We ran DFT-PBEsol on the δ1-MoN(112̄0) surface (slab thickness = 8.6 Å) (remark: doubtful: it includes the strain energy of another functional's geometry) and found that its surface energy is 2.23 J/m².
When the (11-20) surface of δ-WN in P-6m2 (5.7 Å film) is calculated with DFT-PBEsol, the surface energy is 2.03 J/m².
When the (010) surface of TiMoCo in Ima2 (8.8 Å film) is calculated with EAM (force field), the surface energy is 2.07 J/m².
We ran DFT-r2SCAN on the TiVO₄(010) surface in Cmmm, orthorhombic (slab thickness = 6.6 Å) (remark: doubtful: it includes the strain energy of another functional's geometry) and found that its surface energy is 0.34 J/m².
When the AgLiS(100) surface in Cmcm, orthorhombic (slab thickness = 6.8 Å) is calculated with DFT (LDA), the surface energy is 0.45 J/m².
When the (010) surface of orthorhombic PtSi in Pnma (7.3 Å film) is calculated with DFT (LDA) (remark: doubtful: it includes the strain energy of another functional's geometry), the surface energy is 1.74 J/m².
When the (10-10) surface of wurtzite ZnTe in P63mc (14.8 Å film) is calculated with MACE-MPA-0 (machine-learned potential), the surface energy is 0.18 J/m². Experiment gives ZnTe (F-43m) a surface energy of 0.56 J/m² ((110) face, fracture energy, fracture experiments).
We ran DFT-PBE on the (010) surface of Pb3SSeTe in Imm2 (6.3 Å film) and found that its surface energy is 0.08 J/m².
When the (110) surface of Ti2SiGe in P2/m (9.1 Å film) is calculated with BLYP (remark: doubtful: it includes the strain energy of another functional's geometry), the surface energy is 0.64 J/m².
When the FeCo₂Ni₄(112̄0) surface in R3̄m, rhombohedral (slab thickness = 6.1 Å) is calculated with MACE-MPA-0 (machine-learned potential), the surface energy is 2.58 J/m².
When the PtCuAl₃(112̄0) surface in P3m1, trigonal (slab thickness = 8.5 Å) is calculated with RPBE (remark: doubtful: it includes the strain energy of another functional's geometry), the surface energy is 1.04 J/m².
We ran MACE-MPA-0 (machine-learned potential) on the Sc₂AlN₃(100) surface in C2/m, monoclinic (slab thickness = 13.8 Å) and found that its surface energy is 2.49 J/m².
We ran DFT-r2SCAN on the (100) surface of monoclinic CoGe in C2/m (11.4 Å film) and found that its surface energy is 1.85 J/m².
When the MnFe₅(100) surface in P2/m, monoclinic (slab thickness = 9.6 Å) is calculated with MACE-MPA-0 (machine-learned potential), the surface energy is 2.92 J/m².
We ran DFT-PBEsol on the InSb(001) surface in Pa3̄, cubic (slab thickness = 7.9 Å) and found that its surface energy is 0.34 J/m².
We ran DFT-r2SCAN on the cubic ScN(001) surface (slab thickness = 6.8 Å) (remark: doubtful: it includes the strain energy of another functional's geometry) and found that its surface energy is 1.40 J/m².